Computed values

Formula  Symmetry  Method  Volume per atom [A^3/atom]
Hg1 S4 Si1 Sr1  Ama2, No. 40  r²SCAN  24.4
Ra3 Sr1  P63/mmc, No. 194  r²SCAN  69.6